Calculated properties

[r²SCAN+rVV10] Ru/ML-WSe2 (single adatom) at 1.5% biaxial tension: shortest adatom–Se bond length at the saddle point of the hop with the lowest activation energy = 2.43 Å, vertical distance above the clean surface's outermost atom at the saddle of the minimum-barrier hop = 1.80 Å, Bader charge at the saddle point of the lowest-barrier hop = 0.21 e, absolute Hirshfeld spin moment of the adatom at the saddle point of the easiest hop = 1.80 Bohr magnetons
[r²SCAN+rVV10] Mg adatom on single-layer 1T-PtSe2: shortest distance to an Se atom at the most stable adsorption site = 2.60 Å, Δz from the clean surface's topmost atom, at the most stable binding site = 1.56 Å, QTAIM (Bader) charge at the minimum-energy site = 1.27 e, adatom local spin magnetic moment, magnitude, by Hirshfeld analysis at the energetically most favorable site = 0.00 Bohr magnetons